DFT results

compound; symmetry; system; theory; isotropic ¹⁴N hyperfine coupling a [MHz]; axial ¹⁴N hyperfine coupling b (A∥ = a + 2b) [MHz]; quadrupole coupling eQVzz/h of ¹⁴N [MHz]; net spin on the atom (in its Voronoi cell) [electrons]
wurtzite AlN; P63mc; Be on Al's site next to Mg on Al's site, charge -1, spin 1/2, about Cs symmetry, nucleus: N with 1 Be at 1.85 Å and 3 Al at 1.87 to 1.88 Å, 2.77 Å from the atom with the most spin; PBEsol on HSE06 geometries; 10.7; 7.39; 1.27; 0.149